{"formula": "SnSi3O8", "sg": "C2/m", "xc": "GGA-PBEsol", "remark": "without LO-TO splitting", "ω_max(Γ) [cm^-1]": 870}
{"formula": "ScZrZnCd", "sg": "I4/mmm, #139", "case": "keeping the YZrZnCd lattice", "xc": "r²SCAN", "mean density of states in a window of roughly ±0.2 eV centred on EF [states/eV per atom]": 1.004}